First-principles data

Al3Ir [P63/mmc] by LAK => density of states within about 0.4 eV of the Fermi level 0.192 states/eV per atom
PtSn2S6 [C2/m] by HSE06+D3 => volume 22.0 Å³/atom
Cu2ErSi2 [I4/mmm] by GGA-PBEsol => density of states within about 0.2 eV of the Fermi level 1.649 states/eV per atom, spin polarisation near the Fermi level -83.89 %, largest spin moment on one atom 2.542 μB
V2NiSe6 [C2/m], substitutional Ti impurity at the vanadium site, 1 in 6 by r2SCAN+D3(BJ) => density of states within about 0.4 eV of the Fermi level 0.320 states/eV per atom
L21 InAg2Y(110) surface, 9.7 Å film by r²SCAN => work function 3.88 eV
Ga5Co4Rh [P4/mmm] by GGA-PBEsol => elastic Debye temperature 401.8 K
GaIr2YSi [P4/nmm] by PET-OMat-S (machine-learned potential) => shear modulus (Hill average) 46.57 GPa, Young's modulus (Hill average) 127.3 GPa, elastic constant C11 206.7 GPa, elastic constant C12 135.3 GPa, elastic constant C13 134.6 GPa, elastic constant C33 207.7 GPa
PbTiO3 [P21/m], neutral O vacancy (1-fold site), 30-atom cell by HSE06 => calculated widest gap near the Fermi level 2.170 eV, calculated gap between filled and empty levels 1.517 eV
Zn4Lu3YP4O4 [Pm] by GGA-PBEsol => mean electron effective mass 0.35 m_e
Pb3Zr5Te [P63/mcm] by HSE06 => density of states within about 0.4 eV of the Fermi level 0.355 states/eV per atom
RhIr2Sc4 [R-3m] by PET-OMat-S (machine-learned potential) => bulk modulus 124 GPa
NiSr2Si3 [Pmm2], substitutional Fe impurity at the Ni site, 1 in 4 by r²SCAN => substitution energy 1.12 eV
Ga2PdCaGe [I4mm] by PBEsol+SOC (remark: doubtful: it includes the strain energy of another functional's geometry) => formation energy -0.63 eV/atom
UNCl [P4/nmm], substitutional O impurity at the N site, 1 in 8 by GGA-PBEsol => net spin moment of the cell 16.97 μB, largest spin moment on one atom 1.663 μB
SbAs2Se6 [C2/c], substitutional Sn impurity at the As site, 1 in 8 by r²SCAN (remark: doubtful: the cells may differ in a second way, such as a distortion that only some of them made, so their differences needn't come from the stated change) => density of states within about 0.4 eV of the Fermi level 0.293 states/eV per atom
Al3VZr2 [R-3m], neutral vanadium on the Al site, 24-atom cell, from the pure elements by r²SCAN => formation energy 0.91 eV